I5 In2 La1 (space group Amm2, orthorhombic); r2SCAN+rVV10; net magnetic moment μ: 0.00 μB/atom
B6 La1 V2 (space group Immm, orthorhombic); DFT-r2SCAN; theoretical density: 5.63 g cm⁻³; formation energy with respect to competing phases: 54 meV per atom; cohesive energy Ec: 6.30 eV per atom; total density of states (TDOS) at EF: 0.43 per eV per atom
Br7 Cs1 Ga1 Sb1 (space group Cmc2_1, orthorhombic); r2SCAN+rVV10; V/N: 35.2 Å³/atom
Ac1 Ba1 Te2 (space group P6_3/mmc, hexagonal), wavelength: 633, thickness: 200; DFT-PBEsol; C*ab: 16; flat-surface solar absorptance: 69 %; luminous transmittance in daylight (200 nm film): 20 %; width of the energy window where the principal components of Re ε differ in sign: 0.00 eV; reflectance difference between polarizations at 633 nm: 4 points
Au1 Bi1 Li2 (space group F-43m, cubic); DFT-HSE06; theoretical Eg: 0.00 eV
Ni1 Sc1 Si3 (space group Cmmm, orthorhombic); r2SCAN, for the best-conducting or the mean polarisation; lowest plasmon energy ħω_p (highest-conductivity or averaged polarization): 18.28 eV
ScZr2Co3 (space group P-3m1); DFT-r2SCAN; V/N: 16.2 Å³/atom
B2 Ba1 O8 Sn4 (space group C2/c, monoclinic); DFT-HSE06; theoretical min. direct gap: 1.85 eV
ThPb3 (space group Pm-3m); DFT-PBEsol; logarithmically averaged phonon energy ħω_log: 7.0 meV; clean-limit London penetration depth: 39 nm; clean-limit coherence length: 259 nm; spread of SC gap Δ(k) over the FS: 22 %
Bi1 La1 Nb2 O8 (space group C2, monoclinic); DFT-PBEsol; theoretical Eg: 2.97 eV
Al1 Li2 Zn1 (space group F-43m, cubic); PBEsol with the coupling to phonons; γ: 2.93 mJ/(mol K²)
Ge1 Li8 O6 (space group C2, monoclinic); DFT-HSE06; formation energy: -1.89 eV per atom